| Compound | Symmetry | System | Theory | Remark | Result |
|---|---|---|---|---|---|
| aqueous SiH2(GeH3)-GeH3 + F⁻ reaction (Si–Ge cleavage, SiGe cluster model) | - | 1 explicit waters beyond the reactants, c(etchant) = 1 mol/L, associative | LC-ωPBE-D3(BJ)/SMD//B3LYP-D4 | this method missed its lab check; with so few waters the barrier may be far off; ωB97M-V's barriers for Ge and SiGe are far above those from measured etch rates | overall free-energy barrier ΔG‡ (25 °C, largest climb from the reactants or any earlier minimum) 59.3 kJ mol⁻¹; base-10 logarithm of the per-bond Eyring rate in s⁻¹ at 25 °C and an etchant concentration of 1 mol L⁻¹ 2.4 |
| MgO | Fm-3m | F on O's site next to Ga on Mg's site, charge +1, spin 1/2, about C4v symmetry, nucleus: O with 5 Mg at 2.09 to 2.13 Å and 1 Ga at 2.15 Å, 2.15 Å from the atom with the most spin, mean of 4 alike | PBEsol on HSE06 geometries | this charge is never the stable one | ¹⁷O A_iso -102 MHz; axial component of the ¹⁷O hyperfine tensor, (A∥ − A_iso)/2 -12.1 MHz; nuclear quadrupole coupling constant of ¹⁷O -1.67 MHz; atomic spin population (Voronoi partitioning) 0.086 electrons |
| MFM capacitor at V = 0 (film: Pca21 ZrO2 (001), both electrodes: TiN (111) with Ti termination) | - | 8 cation planes thick, rock-salt TiN strained to fit the film, abrupt single-domain model, polarization counted from cubic fluorite, with 1/2 O removed and 1/2 F added for each outermost cation at its top interface, polarized away from the top interface | LDA on r2SCAN+rVV10 geometries | not checked against measurements; a band edge is near the Fermi level in r2SCAN+rVV10, so carriers may spill into the film; electrons in the film probably pin an interface's barrier; a band edge is near the Fermi level in r2SCAN+rVV10, so carriers may spill into the film in the reference capacitor; electrons in the film probably pin an interface's barrier in the reference capacitor | shift in the top-electrode electron injection barrier, referenced to the stoichiometric interface -0.07 eV |
| amorphous In-Zn oxide (In:Zn = 1:5) | - | Zn atom (bonded to 4 O; 3.76 Å from the defect) at an O vacancy (charge +2; the missing O was bonded to 4 Zn; nearest metals Zn at 2.0 Å, Zn at 2.1 Å, Zn at 2.3 Å, Zn at 2.5 Å and Zn at 3.3 Å) | DFT (r2SCAN) | such values missed their lab check; a learned potential made the glass; includes a lasting rearrangement of the glass | C_Q(⁶⁷Zn) 17.2 MHz; ηQ 0.16 |